Simulation summary

With r2SCAN, we obtain for Pt3Re [P63/mmc] an elastic modulus C44 of 88.82 GPa, a polycrystalline Poisson's ratio ν (Hill average) of 0.339, a longitudinal wave velocity of the polycrystalline aggregate of 4.608 km/s, a transverse acoustic velocity v_T in polycrystalline form of 2.275 km/s and a Debye temperature (elastic) of 307.8 K.
With PET-OMat-S (machine-learned potential), we obtain for Co3Fe2Mn5 [P4/mmm] an elastic modulus C44 of 122.8 GPa, a polycrystalline Poisson's ratio ν (Hill average) of 0.269, a longitudinal wave velocity of the polycrystalline aggregate of 6.053 km/s, a transverse acoustic velocity v_T in polycrystalline form of 3.401 km/s and a Debye temperature (elastic) of 502.2 K.
With MACE-MPA-0 (machine-learned potential), we obtain for Pd5MnP [P4/mmm] an elastic modulus C44 of 51.82 GPa, a polycrystalline Poisson's ratio ν (Hill average) of 0.330, a longitudinal wave velocity of the polycrystalline aggregate of 4.872 km/s, a transverse acoustic velocity v_T in polycrystalline form of 2.455 km/s and a Debye temperature (elastic) of 330.6 K.
With PET-OMat-S (machine-learned potential), we obtain for Zr2HgGa [P4/mmm] an elastic modulus C44 of 70.11 GPa, a polycrystalline Poisson's ratio ν (Hill average) of 0.333, a longitudinal wave velocity of the polycrystalline aggregate of 4.022 km/s, a transverse acoustic velocity v_T in polycrystalline form of 2.011 km/s and a Debye temperature (elastic) of 246.9 K.